crystal; symmetry; case; functional; remark; surface formation energy [J m-2]; measured
W₃GeSi₅(001) surface; C2; 13.3 Å thick; LDA; doubtful: it includes the strain energy of another functional's geometry; 2.26; -
La₂Pd₄CdPb(101̄0) surface; P3̄m1; 12.1 Å thick; PBEsol; -; 1.32; -
ScPO₄(100) surface; I4̄; 5.7 Å thick; PBE; -; 0.35; -
Mg₂ZnO₃(001) surface; Immm; 9.1 Å thick; SevenNet-0+D3(BJ) (machine-learned potential); -; 2.51; -
TiTaAl₄(010) surface; Amm2; 7.7 Å thick; r2SCAN; doubtful: it includes the strain energy of another functional's geometry; 1.92; -
full-Heusler Ni₂MnSn(110) surface; -; 4.2 Å thick; CHGNet 0.3.0 (machine-learned potential); -; 0.75; -
CuInS₂(112̄0) surface; P3m1; 7.9 Å thick; PBE; -; 0.28; -
hcp Co(0001) surface; P6₃/mmc; 9.9 Å thick; EAM (force field); -; 2.31; Co (β (HCP), P63/mmc): mean surface energy 2.1 J/m²
Hg₃Se₂Te(010) surface; Imm2; 13.6 Å thick; SevenNet-l3i5 (machine-learned potential); -; 0.14; -
HfPtSi₂(010) surface; Pmc2₁; 6.8 Å thick; PBE; doubtful: it includes the strain energy of another functional's geometry; 2.41; -
MgBC(112̄0) surface; P6̄m2; 4.3 Å thick; PBE+D3(BJ); doubtful: it includes the strain energy of another functional's geometry; 2.11; -
Pt₂InAs(100) surface; Pmn2₁; 3.7 Å thick; PET-OMAD-S (machine-learned potential); -; 0.87; -
rhombohedral LaAlO₃(112̄0) surface; R3̄c; 10.8 Å thick; PBE; -; 1.18; -
GeSi2C2Sn; P3m1; (11-20) surface, 5.2 Å film; PBEsol; -; 0.99; -
wurtzite GaN(101̄0) surface; -; 11.0 Å thick; PBEsol; -; 1.77; -
CoPtAgAl(110) surface; F4̄3m; 8.6 Å thick; EAM (force field); -; 1.00; -